{"compound": "orthorhombic F₅N₂Sb", "space_group": "Immm", "system": "carbon incorporated on the nitrogen sublattice, 1 of 8 replaced", "method": "r²SCAN+D3(BJ)-ATM", "remark": "doubtful: the cell isn't fully relaxed", "calculated max. energy gap near EF [eV]": 2.505, "calculated energy gap between occupied and unoccupied states [eV]": 2.505}
{"compound": "tetragonal Al₂Ga₂Mg", "space_group": "I4/mmm", "method": "PET-OMat-S (machine-learned potential)", "mean atomic volume [Å³/atom]": 19.3}
{"compound": "rhombohedral Ni₅Pt₃", "space_group": "R3m", "system": "(112̄0) facet, t_film = 4.0 Å", "method": "MEAM (force field)", "surface energy γ [J/m²]": 1.89}
{"compound": "monoclinic In₈S₇Se", "space_group": "Pm", "method": "DFT (PBEsol)", "calculated max. energy gap near EF [eV]": 0.679, "calculated energy gap between occupied and unoccupied states [eV]": 0.679}
{"compound": "monoclinic C₄GeSi₄Sn", "space_group": "Cm", "system": "aluminum incorporated on the germanium sublattice, 1 of 5 replaced", "method": "r²SCAN+SOC", "remark": "doubtful: it includes the strain energy of another functional's geometry", "substitution energy [eV]": 0.15}
{"compound": "GeRhTi", "system": "(112̄0) surface slab, approximately 9 Å thick, indexed in the ordered unit cell, with Cu on the outermost Rh sites", "method": "DFT (PBEsol)", "mean nearest-neighbour distance [angstrom]": 2.552, "vertical height h between the lowest and highest atoms [angstrom]": 6.648, "substituent–host NN distance in the slab [angstrom]": 2.524}
{"compound": "orthorhombic Ga₂HfIr₄Ti", "space_group": "Cmmm", "method": "DFT (r2SCAN)", "density [g/cm^3]": 15.75, "mean nearest-neighbour distance [angstrom]": 2.697, "cell length a [angstrom]": 5.846, "b-axis lattice constant [angstrom]": 6.988, "c-axis length [angstrom]": 5.857, "Ti–neighbour distance averaged over the 12 closest atoms [angstrom]": 2.765}
{"compound": "NiSi", "system": "(001) surface slab, roughly 8 Å in thickness, outermost Ni sites occupied by Pt", "method": "DFT (r2SCAN)", "near-Fermi-level density of states (DOS, window half-width ≈ 0.2 eV) [states/eV per atom]": 0.350}
{"compound": "orthorhombic CoSiZr", "space_group": "Pnma", "system": "(100) facet, t_film = 6.4 Å", "method": "vdW-DF-cx", "remark": "doubtful: it includes the strain energy of another functional's geometry", "surface energy γ [J/m²]": 2.77}
{"compound": "trigonal Cd₃Mg₃STe₅", "space_group": "P3m1", "system": "neutral sulfur monovacancy, supercell size: 48 atoms, reference: pure elements", "method": "hybrid DFT (HSE06)", "remark": "doubtful: it includes the strain energy of another functional's geometry", "energy of formation [eV]": 2.84}
{"compound": "tetragonal Ga₄InIrY", "space_group": "P4/mmm", "method": "DFT (PBEsol)", "near-Fermi-level density of states (DOS, window half-width ≈ 0.4 eV) [states/eV per atom]": 0.302}
{"compound": "monoclinic C₆NbZr₅", "space_group": "C2/m", "system": "(010) facet, t_film = 9.8 Å", "method": "optPBE-vdW", "work function [eV]": 3.39}